First-principles data

crystal & symmetry & method & formation energy per atom [eV/atom] \\
\hline
CrBiBPTe$_6$ & P1 & r2SCAN+rVV10 & -0.06 \\